[PBEsol on rescaled r2SCAN geometries] Cu [Fm3̄m], C–C interstitial–interstitial complex, 108-site supercell, pair separation 3.79 Å, 1 common host neighbor, each C coordinated by 6 Cu (remark: not checked against measurements): binding energy E_b (positive values indicate an attractive interaction) = 0.119 eV